DFT results

RPBE//rev-vdW-DF2 run on SiH3N(CH3)2/Mo(321) (remark: the same calculation in rev-vdW-DF2 missed its lab check on binding energies; some starts fell apart, so it may be short-lived) finished: G_ads (harmonic), 10 Pa, 200 °C = -0.31 eV, G_ads (harmonic), 10 Pa, 300 °C = -0.01 eV, G_ads (harmonic), 10 Pa, 400 °C = 0.28 eV